DFT results

rhombohedral Al4CuCoTi2 (space group R-3m), +1% equibiaxial strain in (11-20), other strain components zero by EAM (force field) → strain energy 1.098 meV per atom, average in-plane stress (σxx + σyy)/2 (tensile > 0) 1.044 GPa
triclinic Ga4AlNP4 (space group P1), under biaxial strain of -0.8% in the (001) plane by PET-OMAD-S (machine-learned potential) → strain energy 1.262 meV per atom, average in-plane stress (σxx + σyy)/2 (tensile > 0) -1.389 GPa